{"formula": "amorphous Al2O3", "case": "H substitutional on O, mean across sites", "xc": "r2SCAN", "remark": "the same calculation in HSE06 failed its lab check; a learned potential made the glass", "donor level (0/+) above E_v [eV]": 4.35, "acceptor level (-/0) above E_v [eV]": 3.61, "transition level (-/+) above E_v [eV]": 3.98}